Crystal & Case & Theory & Remark & Fermi level, counted upwards from the conduction band minimum, at which the ion takes two electrons and parts into a neutral O vacancy and a distant ion (charge +1) [eV] \\
\hline
F_O in a-InGaZnO$_{4}$ (cooling rate 3 K/ps) & at an O site originally bonded to In at 2.06 Å, In at 2.09 Å, In at 2.10 Å & HSE06 & a learned potential made the glass; not checked against measurements; one site in one model & 0.44 \\
substitutional Cl at the O site in a-InGaZnO with In:Ga:Zn = 1:3:6 & at an O site originally bonded to Ga at 1.85 Å, Zn at 1.96 Å, Zn at 2.05 Å, In at 2.63 Å & DD-PBE0 & a learned potential made the glass; not checked against measurements; one site in one model & 0.03 \\
Cl on O's site in amorphous In2O3 & mean over sites & HSE06 & a learned potential made the glass; not checked against measurements; the sites that gave a value needn't be typical; some of the neutral vacancies are shallow in r2SCAN, and may ionise in a larger cell & 0.64 \\
substitutional F at the O site in a-InGaZnO with In:Ga:Zn = 2:1:2 & at an O site originally bonded to Ga at 1.82 Å, Ga at 1.85 Å, Zn at 1.98 Å & r2SCAN & a learned potential made the glass; not checked against measurements; one site in one model & 0.95 \\
F_O in amorphous In-Zn oxide (In:Zn = 1:1) & at an O site originally bonded to Zn at 1.95 Å, In at 2.07 Å, Zn at 2.08 Å, In at 2.14 Å & HSE06 (relaxed in HSE06) & a learned potential made the glass; not checked against measurements; one site in one model & 0.58 \\
Cl on O's site in amorphous Ga-Zn oxide (Ga:Zn = 5:1) & at an O site originally bonded to Ga at 1.87 Å, Ga at 1.93 Å, Ga at 1.95 Å & HSE06 & a learned potential made the glass; not checked against measurements; one site in one model; includes a lasting rearrangement of the glass & -0.37 \\
substitutional Cl at the O site in a-InGaZnO with In:Ga:Zn = 2:1:1 & at an O site originally bonded to Zn at 1.94 Å, In at 2.12 Å, In at 2.14 Å, In at 2.19 Å & DD-PBE0 & a learned potential made the glass; not checked against measurements; one site in one model; includes a lasting rearrangement of the glass & 0.26 \\
substitutional F at the O site in a-InGaZnO with In:Ga:Zn = 10:1:1 & at an O site originally bonded to Ga at 1.87 Å, In at 2.19 Å, In at 2.31 Å & r2SCAN & a learned potential made the glass; not checked against measurements; one site in one model & 1.31 \\
substitutional F at the O site in a-InGaZnO with In:Ga:Zn = 3:2:1 & at an O site originally bonded to Ga at 1.97 Å, In at 2.12 Å, In at 2.19 Å, In at 2.22 Å & HISS & a learned potential made the glass; not checked against measurements; one site in one model & 0.51 \\
F on O's site in amorphous In-Ga-Zn oxide (In:Ga:Zn = 1:1:2) & at an O site originally bonded to Ga at 1.90 Å, Zn at 2.08 Å, In at 2.09 Å, Zn at 2.25 Å & HSE06 & a learned potential made the glass; not checked against measurements; one site in one model; includes a lasting rearrangement of the glass & -0.13 \\
F on O's site in amorphous In-Ga oxide (In:Ga = 3:1) & at an O site originally bonded to Ga at 1.82 Å, In at 2.23 Å, In at 2.24 Å & HSE06 (relaxed in HSE06) & a learned potential made the glass; not checked against measurements; one site in one model & 0.94 \\
Cl_O in amorphous Ga-Zn oxide (Ga:Zn = 2:1) & at an O site originally bonded to Ga at 1.84 Å, Ga at 1.86 Å, Ga at 1.87 Å & DD-PBE0 & a learned potential made the glass; not checked against measurements; one site in one model & -1.11 \\
substitutional F at the O site in a-InGaZnO with In:Ga:Zn = 5:1:3 & at an O site originally bonded to Ga at 1.79 Å, Zn at 1.88 Å, In at 2.10 Å & HSE06 & a learned potential made the glass; not checked against measurements; one site in one model & 0.70 \\
F_O in amorphous In-Ga oxide (In:Ga = 1:1) & at an O site originally bonded to Ga at 1.89 Å, Ga at 1.92 Å, In at 2.16 Å, Ga at 2.20 Å & HSE06 & a learned potential made the glass; not checked against measurements; one site in one model & 0.53 \\
substitutional F at the O site in a-InGaZnO with In:Ga:Zn = 5:1:6 & at an O site originally bonded to Zn at 1.90 Å, Zn at 1.93 Å, In at 2.09 Å & DD-PBE0 & a learned potential made the glass; not checked against measurements; one site in one model; includes a lasting rearrangement of the glass & 0.49 \\
substitutional F at the O site in a-InGaZnO with In:Ga:Zn = 1:3:2 & at an O site originally bonded to Ga at 1.86 Å, Ga at 1.87 Å, Ga at 2.19 Å, In at 2.30 Å & HSE06 & a learned potential made the glass; not checked against measurements; one site in one model & 0.11 \\